HSE06 predicts that a gallium dangling bond back-bonded to three N atoms with an S atom added, near the interface of Si3N4 on the polar faces of GaN (0.6 Å into the GaN from interface 1, the Ga face, (0001), of GaN against Si3N4) (remark: one site in one model; a metastable level; a lower structure may be missing; the passivant also bonds to other atoms; its rebonding leaves an atom further out short of a bond; this method missed its lab check) has a +1/0 trap level above the GaN valence band edge of 2.02 eV.

r2SCAN predicts that an N vacancy with added 2 F near the interface of SiO2 on the polar faces of GaN (1.3 Å into the GaN from interface 1, the Ga face, (0001), of GaN against SiO2) (remark: one site in one model; a metastable level in HSE06; the same calculation in HSE06 missed its lab check) has a 0/-1 trap level above the GaN valence band edge of 1.90 eV.